Computed values

orthorhombic Sr4Al5Si6 (Cmc21) | r2SCAN | average QTAIM charge of Sr 1.34 e | average QTAIM charge of Al 1.41 e | average QTAIM charge of Si -2.07 e
monoclinic Rb2YBiS4 (P2/m) | r2SCAN+rVV10 shifted to the HSE06 gap | direct absorption onset at α = 1 μm⁻¹ 3.11 eV | calculated optical absorption onset relative to Eg 0.37 eV | direct absorption onset at α = 10 μm⁻¹ 3.67 eV | direct absorption coefficient at 589 nm 0.00 per μm | ideal PCE at 0.5 μm absorber thickness (direct transitions only) 3.2 %